{"formula": "the gas-phase dissociative ionization e⁻ + TeOF2 → TeOF + F⁺ + 2 e⁻", "xc": "ωB97M-V//ωB97X-D3(BJ)", "remark": "not checked against measurements", "thermodynamic energy threshold E_thr at 0 K [eV]": 21.50}
{"formula": "gas-phase ion-pair formation e⁻ + TiCp(OMe)3 → TiCp(OMe)2⁺ + OCH3⁻ + e⁻", "xc": "ωB97M-V//ωB97X-D3(BJ)", "remark": "not checked against measurements", "thermodynamic energy threshold E_thr at 0 K [eV]": 8.40}
{"formula": "the gas-phase dissociative electron attachment e⁻ + Ru(allyl)Cl(CO)2 → RuCl(CO)2 + allyl⁻", "xc": "r²SCAN-D4//ωB97X-D3(BJ)", "remark": "not checked against measurements", "thermodynamic energy threshold E_thr at 0 K [eV]": 1.78}
{"formula": "the gas-phase dissociative ionization e⁻ + CH2I → CH2 + I⁺ + 2 e⁻", "xc": "PBE0-D3(BJ)//ωB97X-D3(BJ)", "remark": "not checked against measurements", "thermodynamic energy threshold E_thr at 0 K [eV]": 13.22}
{"formula": "the gas-phase dissociative ionization e⁻ + CH4 → CH3 + H⁺ + 2 e⁻", "xc": "r²SCAN-D4//ωB97X-D3(BJ)", "thermodynamic energy threshold E_thr at 0 K [eV]": 17.86}
{"formula": "F⁻ + GaFI⁺ ion-pair channel of gas-phase GaF₂I under electron impact", "xc": "CCSD(T)//ωB97X-D3(BJ)", "remark": "not checked against measurements", "thermodynamic energy threshold E_thr at 0 K [eV]": 9.92}
{"formula": "gas-phase dissociative ionization e⁻ + B(iPr)Cl2 → B(iPr)Cl + Cl⁺ + 2 e⁻", "xc": "B2GP-PLYP-D3(BJ)//ωB97X-D3(BJ)", "remark": "not checked against measurements", "thermodynamic energy threshold E_thr at 0 K [eV]": 18.04}
{"formula": "O atom elimination from VO₂F upon gas-phase electron capture to leave the VOF⁻ anion", "xc": "PBE0-D3(BJ)//ωB97X-D3(BJ)", "remark": "not checked against measurements", "thermodynamic energy threshold E_thr at 0 K [eV]": 3.53}
{"formula": "reaction BeH₂(g) + e⁻ → BeH(g) + H⁻(g)", "xc": "B2GP-PLYP-D3(BJ)//ωB97X-D3(BJ)", "remark": "not checked against measurements", "thermodynamic energy threshold E_thr at 0 K [eV]": 3.36}
{"formula": "reaction GaBr₂(g) + e⁻ → GaBr(g) + Br⁻(g)", "xc": "r²SCAN-D4//ωB97X-D3(BJ)", "remark": "not checked against measurements", "thermodynamic energy threshold E_thr at 0 K [eV]": -1.53}
{"formula": "gas-phase dissociative ionization e⁻ + AcOEt → OEt⁺ (rearranged) + CH3CO + 2 e⁻", "case": "parent molecule: ethyl acetate", "xc": "PBE0-D3(BJ)//ωB97X-D3(BJ)", "thermodynamic energy threshold E_thr at 0 K [eV]": 10.47}
{"formula": "dissociative electron attachment to gas-phase InF₃(THF) yielding F⁻ and InF₂(THF)", "case": "thf: tetrahydrofuran", "xc": "ωB97M-V//ωB97X-D3(BJ)", "remark": "not checked against measurements", "thermodynamic energy threshold E_thr at 0 K [eV]": 1.40}
{"formula": "gas-phase dissociative ionization e⁻ + AlCl2(NMe3) → AlCl2⁺ + NMe3 + 2 e⁻", "xc": "PBE0-D3(BJ)//ωB97X-D3(BJ)", "remark": "not checked against measurements", "thermodynamic energy threshold E_thr at 0 K [eV]": 9.35}
{"formula": "gas-phase dissociative electron attachment e⁻ + SbHMe2 → SbHMe⁻ + CH3", "xc": "r²SCAN-D4//ωB97X-D3(BJ)", "remark": "not checked against measurements", "thermodynamic energy threshold E_thr at 0 K [eV]": 1.24}
{"formula": "gas-phase dissociative electron attachment e⁻ + VMe2 → VMe⁻ + CH3", "xc": "ωB97M-V//ωB97X-D3(BJ)", "remark": "not checked against measurements", "thermodynamic energy threshold E_thr at 0 K [eV]": 1.81}
{"formula": "Cl atom elimination from TiCl₃Br upon gas-phase electron capture to leave the TiCl₂Br⁻ anion", "xc": "r²SCAN-D4//ωB97X-D3(BJ)", "remark": "not checked against measurements", "thermodynamic energy threshold E_thr at 0 K [eV]": 2.24}